Within GGA-PBEsol, MgZrPdZn [F-43m, cubic] is found to have a D(E) averaged from about 0.2 eV below to about 0.2 eV above E<sub>F</sub> of 0.504 states/eV per atom, an avg. Fermi velocity v<sub>F</sub> of 3.849 10⁵ m/s, a polycrystalline shear modulus in the Voigt-Reuss-Hill approximation of 45.34 GPa, a Hill Young's modulus E<sub>H</sub> of 120.2 GPa, an elastic tensor component C<sub>11</sub> of 148.8 GPa and an elastic tensor component C<sub>12</sub> of 98.11 GPa. Within GGA-PBEsol, CoPtPd<sub>2</sub> [Pmm2, orthorhombic] is found to have a Poisson's ratio (Voigt–Reuss–Hill average) of 0.324, an aggregate compressional wave velocity V<sub>P</sub> of 4.970 km s⁻¹, a polycrystalline transverse sound velocity of 2.537 km s⁻¹ and a Debye temperature (elastic) of 352.6 K.